- IrKO₂(101̄4) surface [R3̄m]: r²SCAN surface formation energy 0.93 J/m²
- Ta2VRe2 [I4/mmm], (107) surface: r²SCAN surface formation energy 3.35 J/m²